Calculations on trigonal MgScZr intermetallic (P3m1) with HSE06 (remark: without LO-TO splitting) yield a highest Γ-point phonon frequency of 228 1/cm.

Calculations on trigonal TiPt2S2Se4 (P3m1) (1 GPa) with r2SCAN+D3(BJ) yield a volume of 20.3 Å³/atom.

With AM05, we obtain for cubic Mn3Pt intermetallic (Pm-3m) (+3% biaxial strain in (110), no Poisson relaxation) a net spin moment of 0.48 μ_B/atom.

With r²SCAN, we obtain for CaZn7O8 (P3m1) (+0.75% biaxial strain in the (10-10) plane) a lowest zone-center optical phonon frequency (negative if imaginary) of 84.11 1/cm, an ε_∞ (isotropic average) of 4.166 and a mean long-wavelength refractive index of 2.041.